Computed values

Task: estimate the DFT (PBE) result for HfWN$_2$ (P$\bar{6}$m2).
Answer: ΔE$_f$ -0.87 eV/atom

Q: What does rVV10 give for TiSnSe$_4$ (P2/m) (remark: doubtful: it includes the strain energy of another functional's geometry)?
A: The ΔE$_f$ is -0.63 eV/atom.

Experimentally, SnO (romarchite, P4/nmm) has a formation enthalpy of -285.8 kJ/mol.
Task: estimate the MACE-MPA-0 (machine-learned potential) result for SnO (Pmn2$_1$) (remark: doubtful: it includes the strain energy of another functional's geometry).
Answer: ΔE$_f$ -1.33 eV/atom

Task: estimate the r2SCAN meta-GGA result for monoclinic Hg2Cd4SeSTe4 (C2).
Answer: ΔE$_f$ -0.46 eV/atom

Q: What does DFT (PBEsol) give for SrZn$_2$N$_2$ (P$\bar{3}$m1)?
A: The ΔE$_f$ is -0.39 eV/atom.

Q: What does DFT (PBEsol) give for Cu$_3$TaSe$_2$S$_2$ (Cmm2) (remark: doubtful: it includes the strain energy of another functional's geometry)?
A: The ΔE$_f$ is -0.56 eV/atom.

Task: estimate the DFT-LDA result for MnFeBr$_6$ (R3) (remark: doubtful: it includes the strain energy of another functional's geometry).
Answer: ΔE$_f$ -0.90 eV/atom

When CdS (greenockite, P63mc) is measured, the formation enthalpy is -161.9 kJ/mol (298.15 K).
Task: estimate the DFT-LDA result for rock-salt CdS (Fm$\bar{3}$m) (remark: doubtful: it includes the strain energy of another functional's geometry).
Answer: ΔE$_f$ -0.61 eV/atom

Q: What does DFT-LDA give for TaSnS$_4$ (P$\bar{3}$m1) (remark: doubtful: it includes the strain energy of another functional's geometry)?
A: The ΔE$_f$ is -0.80 eV/atom.

Task: estimate the r2SCAN meta-GGA result for PbFCl-type BaFBr.
Answer: ΔE$_f$ -3.52 eV/atom

Task: estimate the r2SCAN meta-GGA result for VS$_2$ (P4$_2$/mnm) (remark: doubtful: it includes the strain energy of another functional's geometry).
Answer: ΔE$_f$ -0.87 eV/atom

Task: estimate the DFT-LDA result for Fe$_2$OSe (I$\bar{4}$m2) (remark: not the ground state).
Answer: ΔE$_f$ -0.47 eV/atom

Task: estimate the PET-OMAD-S (machine-learned potential) result for Ag9InSnBi (P3m1).
Answer: ΔE$_f$ 0.00 eV/atom

Task: estimate the DFT (PBE) result for TiTaCo$_6$ (P4/mmm) (remark: doubtful: it includes the strain energy of another functional's geometry).
Answer: ΔE$_f$ -0.21 eV/atom

Task: estimate the PET-OMat-S (machine-learned potential) result for CoNi$_4$Si$_{10}$ (I4/m).
Answer: ΔE$_f$ -0.39 eV/atom

Task: estimate the DFT (PBEsol) result for Ru$_3$Co (Pmm2).
Answer: ΔE$_f$ 0.07 eV/atom

Task: estimate the DFT-LDA result for Ba2NCl (R-3m).
Answer: ΔE$_f$ -1.89 eV/atom

Task: estimate the PBE+U result for EuFeCo3C (P6/mmm).
Answer: ΔE$_f$ 0.04 eV/atom

Task: estimate the vdW-DF2 result for Fe$_3$Co$_2$Pt (P$\bar{3}$m1) (remark: doubtful: it includes the strain energy of another functional's geometry).
Answer: ΔE$_f$ -0.05 eV/atom

Q: What does AM05 give for Ti$_5$Co$_{11}$ (P4mm) (remark: doubtful: it includes the strain energy of another functional's geometry)?
A: The ΔE$_f$ is -0.25 eV/atom.

Task: estimate the DFT-LDA result for GaAlPSb (P3m1).
Answer: ΔE$_f$ -0.20 eV/atom

Q: What does DFT (PBE) give for a 2D sheet of MgI$_2$?
A: The ΔE$_f$ is -1.32 eV/atom.

Q: What does SCAN give for Ir$_2$PtNiSi$_4$ (Pm) (remark: doubtful: it includes the strain energy of another functional's geometry)?
A: The ΔE$_f$ is -0.75 eV/atom.

Q: What does DFT (PBEsol) give for ScGaAl$_2$O$_6$ (R3)?
A: The ΔE$_f$ is -2.87 eV/atom.

Q: What does vdW-DF give for Sr$_2$ZrSnO$_6$ (I4/m)?
A: The ΔE$_f$ is -2.99 eV/atom.

Q: What does PBE+D3(BJ) give for ordered CdS$_{0.625}$Se$_{0.375}$ (P3m1)?
A: The ΔE$_f$ is -0.62 eV/atom.

Task: estimate the DFT (PBEsol) result for Mo3RuPt2Si3 (P3m1) (remark: doubtful: it includes the strain energy of another functional's geometry).
Answer: ΔE$_f$ -0.13 eV/atom

Task: estimate the r2SCAN meta-GGA result for CaSnHf$_2$O$_6$ (Amm2).
Answer: ΔE$_f$ -3.22 eV/atom

Task: estimate the DFT (PBE) result for Cd$_3$B$_2$Ge$_3$C$_2$ (P$\bar{6}$m2).
Answer: ΔE$_f$ 0.89 eV/atom

Q: What does PBE+D3 give for chalcopyrite LiInSe$_2$?
A: The ΔE$_f$ is -0.93 eV/atom.

Q: What does vdW-DF give for ZrTi$_2$Ni$_2$Si$_3$ (Pm)?
A: The ΔE$_f$ is -0.36 eV/atom.

Q: What does r2SCAN meta-GGA give for Pt2Ge (Pnma) (remark: doubtful: it includes the strain energy of another functional's geometry)?
A: The ΔE$_f$ is -0.35 eV/atom.